| Formula | Method | Remark | log10 of the forward rate constant in s⁻¹ at 200 °C | log10 of the forward rate constant in s⁻¹ at 300 °C | log10 of the forward rate constant in s⁻¹ at 400 °C | log10(k_rev/s⁻¹) at 300 °C, per site at unit coverages | log10 of the reaction probability per gas-surface collision at 300 °C |
|---|---|---|---|---|---|---|---|
| reaction MoCp(CO)2(NO)* → MoCp(CO)(NO)* + CO* on Mo(110) | harmonic transition-state theory on optB88-vdW//rev-vdW-DF2 | the same calculation in rev-vdW-DF2 missed its lab check on barriers; it probably has a faster way to split | 7.6 | 8.6 | 9.3 | 6.5 | 0.0 |